Simulation summary

DFT-PBE run on MoTaN in P4/nmm finished: density of states within about 0.2 eV of the Fermi level = 0.251 states/eV per atom
RPBE run on FeSi (iron monosilicide) in Pm-3m (remark: doubtful) finished: density of states within about 0.2 eV of the Fermi level = 0.203 states/eV per atom
DFT (r2SCAN) run on Ti2Ta3Nb3C4 in P3m1, -0.5% uniaxial strain along [0001] finished: mean transverse strain = 0.087 %
SCAN run on Ru3AgSi2 in P6/mmm finished: net magnetic moment = 0.48 μB per atom